With r2SCAN, we obtain for FeIr (I4_1/amd) a worst-axis ρ0λ of 12.5 ×10⁻¹⁶ Ω m².
With r2SCAN, we obtain for BaHgZnF6 (P312) an electron occupation of the 2p subshell per fluorine atom of 5.8 and a centre of gravity of the occupied F 2p states with respect to the top of the valence band of -2.24 eV.
With r2SCAN, we obtain for SrRh2Ga3 (Cmcm) an incompressibility of 102 GPa.
Calculations on TiNbSnN (P-6m2) with r2SCAN yield a hyperbolic bandwidth of 0.00 eV and a mean interband ε″ (800–2500 nm) of 39.